First-principles data

Q: What does LAK on r²SCAN geometries give for an O atom (bonded to 3 In and 1 Ga; 3.29 Å from the defect) at interstitial H (charge -1; as a hydroxyl; nearest metals In at 2.6 Å, In at 2.7 Å, In at 2.8 Å, In at 2.9 Å and In at 3.1 Å) in amorphous In-Ga oxide (In:Ga = 3:1) (remark: such values missed their lab check; a learned potential made the glass; it may ionize in a larger cell; metals trap two of the electrons, and in HSE06 such forms are almost never as stable as charge +1)?
A: The nuclear quadrupole coupling constant C_Q of ¹⁷O is 1.66 MHz.

Task: estimate the ωB97X-D3(BJ) result for gaseous CF2ClCF2Cl⁻ (doublet, much stretched, anion of: 1,2-dichlorotetrafluoroethane).
Answer: lowest net atomic charge on Cl from Hirshfeld population analysis -0.61 e, highest net charge on an individual chlorine atom from Hirshfeld population analysis -0.15 e, lowest net atomic charge on C from Hirshfeld population analysis 0.01 e, highest net charge on an individual carbon atom from Hirshfeld population analysis 0.10 e, lowest net atomic charge on F from Hirshfeld population analysis -0.10 e and highest net charge on an individual fluorine atom from Hirshfeld population analysis -0.08 e

Q: What does r²SCAN+rVV10 give for the reaction [CHO2]* + Ru(tmm)(CO)3 → [CHO2]Ru(tmm)(CO)2* + CO (Ru(tmm)(CO)3 = tricarbonyl(trimethylenemethane)ruthenium) at a full inhibitor layer of HCOOH (bound by HCOOH + OH* → CHO2* + H2O; 4.1 per nm²), less one molecule per cell, on amorphous SiO2 with 4.1 OH per nm² (1.45 nm² cell) (remark: not checked against measurements; an unconfirmed saddle; one patch of a glass that a learned potential made; the slab has a lower form)?
A: The TS energy relative to separated reactants is 1.17 eV and the reaction barrier from the adsorbed state is 1.76 eV.

Task: estimate the r2SCAN meta-GGA result for cleavage along a (111) plane decorated with He interstitials in silicon (Fd-3m) (1 He per 4 primitive in-plane unit cells (planar density 1.95 × 10¹⁴ cm⁻²), electrically neutral cell, fracture plane between layers initially 2.36 Å apart) (remark: on a k-mesh that may miss the band edges).
Answer: computed Eg (rigid opening δ = 0.25 Å) 0.81 eV, computed Eg (rigid opening δ = 0.45 Å) 0.76 eV, computed Eg (rigid opening δ = 0.61 Å) 0.67 eV, computed Eg (rigid opening δ = 0.65 Å) 0.64 eV, computed Eg (rigid opening δ = 0.9 Å) 0.45 eV and computed Eg (rigid opening δ = 1.4 Å) 0.19 eV

Task: estimate the r²SCAN-D4//ωB97X-D3(BJ) result for dissociative ionization of gas-phase SiBr2 by electron impact to give SiBr⁺ + Br + 2e⁻ (remark: not checked against measurements).
Answer: 0 K thermochemical limit for the reaction 11.15 eV

Task: estimate the rev-vdW-DF2 result for ethanethiol inhibitor adsorbed on uncovered Cu(100) (non-dissociative adsorption, θ = 0.99 nm⁻²).
Answer: shortest S(adsorbate)-Cu(surface) bond length 2.30 Å

Task: estimate the ωB97M-V//ωB97X-D3(BJ) result for the gas-phase dissociative ionization e⁻ + RuCl2(CO)4 → RuCl(CO)4⁺ + Cl + 2 e⁻ (remark: not checked against measurements).
Answer: 0 K thermochemical limit for the reaction 10.72 eV

Q: What does r²SCAN+rVV10//rev-vdW-DF2 give for Al(C2H5) adsorbed on IrAl(110) exposing both Al and Ir atoms (remark: the same calculation in rev-vdW-DF2 missed its lab check)?
A: The energy of formation from Al(s), CH4(g) and H2(g) is -0.59 eV.

Q: What does r²SCAN+rVV10 give for a ferroelectric Pca2_1 Hf0.5Zr0.5O2(111) film sandwiched between Ru(0001) electrodes under short-circuit conditions (6 cation planes thick, ordered alloy, hcp Ru strained to fit the film, abrupt single-domain model, polarization counted from cubic fluorite, polarized from bottom to top, with one added H atom just under cation plane 6 from the bottom (by its place in the cubic fluorite), one per 45 Å², neutral cell, planes counted from the interface that the polarization points away from) (remark: not checked against measurements)?
A: The mean Bader charge per cation in cation plane 1 is 2.57 e, the mean Bader charge per cation in cation plane 2 is 2.67 e, the mean Bader charge per cation in cation plane 3 is 2.67 e, the mean Bader charge per cation in cation plane 4 is 2.67 e, the mean Bader charge per cation in cation plane 5 is 2.67 e and the mean Bader charge per cation in cation plane 6 is 2.46 e.

Task: estimate the r²SCAN-D4//ωB97X-D3(BJ) result for the gas-phase oxidative addition Ir(acac)(CO) + HI → IrH(acac)I(CO) (acac: acetylacetonate) (remark: the same calculation in ωB97M-V missed its lab check on transition metals' reaction enthalpies).
Answer: ΔH_rxn at 298 K -244.1 kJ/mol

Task: estimate the r2SCAN meta-GGA result for an N vacancy near the interface of Al2SiO5 on GaN(0001) (1.5 Å into the GaN from interface 1, the Ga face, (0001), of GaN against Al2SiO5, total charge +1, reaction: the N vacancy + H2 → 2 H on its cations) (remark: one path at one site in one model; only H's modes are counted; not checked against measurements).
Answer: vibrational zero-point term in the forward activation barrier for ¹H -0.092 eV, zero-point correction to the forward migration or reaction barrier for ²H -0.065 eV, zero-point vibrational energy correction to the reverse activation barrier, ordinary hydrogen (¹H) -0.042 eV, zero-point vibrational energy correction to the reverse activation barrier, deuterium isotope -0.030 eV, ZPE correction to ΔE_rxn with ordinary hydrogen (protium) -0.050 eV and zero-point vibrational energy (ZPVE) correction to the energy of reaction, deuterium case -0.035 eV

Q: What does DD-RSH-CAM give for Ir on Ge's site in diamond-cubic Ge (Fd-3m) (remark: an unsure finite-size correction; spin-orbit coupling matters here, and is left out; less sure for a partly filled d or f shell; this method missed its lab check)?
A: The acceptor ionization energy (0/-) is 0.35 eV and the E_CBM - E(0/-) is 0.36 eV.

Task: estimate the PBE0-D3(BJ)//ωB97X-D3(BJ) result for GeCl2Br → GeCl2 + Br (gas phase) (remark: not checked against measurements).
Answer: BDE at 0 K 1.51 eV

Task: estimate the CCSD(T)//ωB97X-D3(BJ) result for the gas-phase dissociative ionization e⁻ + SiMe3(vinyl) → SiMe2(vinyl)⁺ + CH3 + 2 e⁻ (remark: not checked against measurements).
Answer: 0 K thermochemical limit for the reaction 10.05 eV

Task: estimate the HSE06+rVV10 on r²SCAN+rVV10 geometries result for one Al atom on free-standing monolayer 1T-ZrS2 with one S vacancy in the upper face (where it lands from above, in a periodic sheet of 47 atoms) (remark: the spin state depends on the k-mesh).
Answer: highest occupied eigenvalue aligned to the electrostatic vacuum potential on the atom's side -5.20 eV and E_LUMO − E_vac (atom side) -4.87 eV

Task: estimate the r²SCAN+rVV10 result for wurtzite AlN containing 27.1 at.% scandium relative to total cations ((0001) layer under equibiaxial strain of 0%, one Al35Sc13N48 special quasi-random cell, domain-wall-free polarity inversion through the h-BN-like layered structure).
Answer: ferroelectric polarization Ps along c, half of the total reversal 2P_s 116.1 μC cm⁻², average displacement of the anions with respect to the cations 1.091 Å and effective charge of an anion over its travel -3.00 e